DFT results

| Crystal | Symmetry | Case | Method | Remark | Ionization energy [eV] |
|---|---|---|---|---|---|
| Ag2CuInSe4(100) slab | I-42m, no. 121 | film thickness 3.6 Å | r²SCAN | - | 5.98 |
| ordered In0.625Ga0.375Te0.25Se0.75 | Cm, no. 8 | two-dimensional crystal, 2-layer-thick film | HSE06+D3 | doubtful | 5.90 |
| Al2BAs3(100) slab | I-4m2, no. 119 | film thickness 7.5 Å | N12-SX | - | 5.08 |
| VOBr2 | Immm, no. 71 | two-dimensional crystal, 3-layer-thick film | HSE06+D3(BJ) | doubtful: this k-mesh is coarse for a metal | 7.22 |
| ordered Cs0.5Li0.5I(001) slab | Immm, no. 71 | film thickness 8.6 Å | GGA-PBEsol | - | 5.63 |
| Cu2ZnI4 | I-42m | (101) surface, 15.9 Å film | r2SCAN+D3(BJ)-ATM | - | 5.40 |
| CuIrS2(11-20) slab | R-3m, no. 166 | film thickness 10.7 Å | HSE12s | - | 5.83 |
| CsPbBiCl6(11-20) slab | P312, no. 149 | film thickness 7.3 Å | PBEsol+D3(BJ) | - | 6.70 |